Computed values

gas-phase ion-pair formation e⁻ + CuH(vtms) → CuH⁻ + SiMe3(vinyl)⁺ + e⁻, vtms: vinyltrimethylsilane
functional: PBE0-D3(BJ)//ωB97X-D3(BJ)
remark: not checked against measurements
thermochemical threshold E_th(0 K): 9.70 eV

the gas-phase dissociative electron attachment e⁻ + WOF4(OMe2) → WOF4⁻ + Me2O
functional: B2GP-PLYP-D3(BJ)//ωB97X-D3(BJ)
remark: not checked against measurements
thermochemical threshold E_th(0 K): -1.31 eV

gas-phase ion-pair formation e⁻ + SbEt → Sb⁻ + C2H5⁺ + e⁻
functional: B2GP-PLYP-D3(BJ)//ωB97X-D3(BJ)
remark: not checked against measurements
thermochemical threshold E_th(0 K): 9.01 eV

gas-phase electron-impact dissociative ionization GaF₂I + e⁻ → F⁺ + GaFI + 2e⁻
functional: r2SCAN-D4//ωB97X-D3(BJ)
remark: not checked against measurements
thermochemical threshold E_th(0 K): 22.53 eV

the gas-phase dissociative electron attachment e⁻ + TaBr → Ta⁻ + Br
functional: PBE0-D3(BJ)//ωB97X-D3(BJ)
remark: not checked against measurements; includes a large, rough spin-orbit shift; a ground state's spin is unsure; an atom's spin-orbit lowering may be too small
thermochemical threshold E_th(0 K): 3.50 eV

gas-phase negative ion formation via e⁻ + SnOF₂ → SnOF + F⁻
functional: r2SCAN-D4//ωB97X-D3(BJ)
remark: not checked against measurements
thermochemical threshold E_th(0 K): 0.44 eV

gas-phase dissociative electron attachment e⁻ + MgH(NMe2) → Mg(NMe2) + H⁻
functional: CCSD(T)//ωB97X-D3(BJ)
remark: not checked against measurements
thermochemical threshold E_th(0 K): 2.25 eV

MoBr(CO)⁺ + Br + 2e⁻ channel in electron ionization of gaseous MoBr₂(CO)
functional: r2SCAN-D4//ωB97X-D3(BJ)
remark: not checked against measurements
thermochemical threshold E_th(0 K): 11.13 eV

the gas-phase dissociative electron attachment e⁻ + ReCl4 → ReCl3⁻ + Cl
functional: B2GP-PLYP-D3(BJ)//ωB97X-D3(BJ)
remark: not checked against measurements; a ground state's spin is unsure
thermochemical threshold E_th(0 K): 0.95 eV

gas-phase ion-pair formation e⁻ + InH2Ph → InH2⁺ + Ph⁻ + e⁻
functional: PBE0-D3(BJ)//ωB97X-D3(BJ)
remark: not checked against measurements
thermochemical threshold E_th(0 K): 8.86 eV

gas-phase electron-impact dissociative ionization GeBr₃I + e⁻ → Br⁺ + GeBr₂I + 2e⁻
functional: PBE0-D3(BJ)//ωB97X-D3(BJ)
remark: not checked against measurements
thermochemical threshold E_th(0 K): 14.72 eV

the gas-phase dissociative ionization e⁻ + ClF → Cl⁺ + F + 2 e⁻
functional: B2GP-PLYP-D3(BJ)//ωB97X-D3(BJ)
remark: not checked against measurements
thermochemical threshold E_th(0 K): 15.31 eV

the gas-phase ion-pair formation e⁻ + MoOS → MoS⁺ + O⁻ + e⁻
functional: PBE0-D3(BJ)//ωB97X-D3(BJ)
remark: not checked against measurements
thermochemical threshold E_th(0 K): 12.12 eV

gas-phase dissociative electron attachment e⁻ + HfCp2H → HfCp2⁻ + H
functional: B2GP-PLYP-D3(BJ)//ωB97X-D3(BJ)
remark: not checked against measurements
thermochemical threshold E_th(0 K): 3.14 eV

the gas-phase dissociative electron attachment e⁻ + CCl → C⁻ + Cl
functional: PBE0-D3(BJ)//ωB97X-D3(BJ)
remark: not checked against measurements
thermochemical threshold E_th(0 K): 2.90 eV

gas-phase ion-pair dissociation e⁻ + CH₃CHF₂ → CH₃CHF⁺ + F⁻ + e⁻, parent molecule: 1,1-difluoroethane
functional: PBE0-D3(BJ)//ωB97X-D3(BJ)
remark: not checked against measurements
thermochemical threshold E_th(0 K): 9.71 eV

gas-phase ion-pair formation e⁻ + SnHMe3 → SnHMe2⁺ + CH3⁻ + e⁻
functional: PBE0-D3(BJ)//ωB97X-D3(BJ)
remark: not checked against measurements
thermochemical threshold E_th(0 K): 9.61 eV

gas-phase dissociative ionization e⁻ + MoO2(OEt) → MoO(OEt) + O⁺ + 2 e⁻
functional: r2SCAN-D4//ωB97X-D3(BJ)
remark: not checked against measurements
thermochemical threshold E_th(0 K): 20.25 eV

gas-phase dissociative electron attachment e⁻ + GaCl2(OiPr) → GaCl(OiPr) + Cl⁻
functional: ωB97M-V//ωB97X-D3(BJ)
remark: not checked against measurements
thermochemical threshold E_th(0 K): 0.62 eV

the gas-phase dissociative electron attachment e⁻ + CF3CH2OH → CF3CH2 + OH⁻, parent molecule: 2,2,2-trifluoroethanol
functional: ωB97M-V//ωB97X-D3(BJ)
remark: not checked against measurements
thermochemical threshold E_th(0 K): 2.33 eV

dissociative electron ionization of gaseous NiPr to CH₃, rearranged CH₃CHN⁺ and 2e⁻, parent molecule: isopropylnitrene
functional: B2GP-PLYP-D3(BJ)//ωB97X-D3(BJ)
remark: not checked against measurements
thermochemical threshold E_th(0 K): 7.18 eV

electron-induced dipolar dissociation of gaseous VH₄ into H⁻ and rearranged VH₃⁺
functional: PBE0-D3(BJ)//ωB97X-D3(BJ)
remark: not checked against measurements
thermochemical threshold E_th(0 K): 7.83 eV

gas-phase dissociative ionization e⁻ + HfCp(OMe) → HfCp⁺ + OCH3 + 2 e⁻
functional: r2SCAN-D4//ωB97X-D3(BJ)
remark: not checked against measurements; a ground state's spin is unsure
thermochemical threshold E_th(0 K): 11.05 eV

gas-phase ion-pair formation e⁻ + MoO(Me-amd) → MoO⁺ + Me-amd⁻ + e⁻, Me-amd: N,N'-dimethylacetamidinato
functional: CCSD(T)//ωB97X-D3(BJ)
remark: not checked against measurements; some of this molecule's thresholds have a large triples correction; a ground state's spin is unsure
thermochemical threshold E_th(0 K): 10.36 eV